Calculations on NaAgTe (space group Cmme) with PET-MAD-S 1.6+D3(BJ) (machine-learned potential) yield a G_VRH of 7.27 GPa, an aggregate Young's modulus Y (VRH) of 19.34 GPa, a Poisson's ratio (Hill) of 0.331, a speed of sound (longitudinal, polycrystalline) of 2.459 km/s, an aggregate shear-wave velocity V_S of 1.237 km/s and a Debye temperature (elastic) of 132.8 K. With rVV10, we obtain for BiSbTe5 (space group Cm) an enthalpy of formation of 0.0 eV/atom.